We ran r2SCAN0 on the zinc indium tin phosphide ZnIn2SnP4 (space group Amm2) (remark: doubtful: it includes the strain energy of another functional's geometry) and found that its total energy with respect to the I-42m-ordered phase is 31.67 meV atom⁻¹. We ran vdW-DF2 on Au2CdGeTe4 (space group Amm2) (remark: doubtful: it includes the strain energy of another functional's geometry) and found that its total energy with respect to the I-42m-ordered phase is 24.50 meV atom⁻¹. We ran PET-OMAD-S (machine-learned potential) on the lithium mercury bromide Li2HgBr4 (space group Aem2) and found that its total energy with respect to the I-42m-ordered phase is 14.86 meV atom⁻¹.